{"compound": "cubic Au (gold)", "space_group": "No. 225", "system": "C at a vacancy trap site, C coordinated by 5 Au", "method": "r2SCAN meta-GGA", "closest C-Au contact [angstrom]": 2.06, "C distance to the closest unrelaxed Au site (occupied sites only) [angstrom]": 1.81, "distance from C to the nearest Au vacancy [angstrom]": 2.3}